Simulation summary

With GW (G₀W₀@PBE), we obtain for Si2GeSn (P-4m2) (under uniaxial strain of -3% in the [001] direction, other dimensions fixed) a calculated band-gap energy of 0.49 eV.
With DFT (PBE), we obtain for In2GaAlP4 (Cm) a mean atomic volume of 23.5 Å^3/atom.
With SCAN, we obtain for MoSSe (P-6m2) (remark: doubtful: it includes the strain energy of another functional's geometry) a relative energy vs. P3m1 ordering of 2.027 meV atom⁻¹.
Calculations on Ga5AlP6 (P3m1) (ε_biax = +1% in the (0001) plane, all other strains zero) with DFT (PBE) (remark: doubtful) yield a static dielectric constant ε0 of 12.4.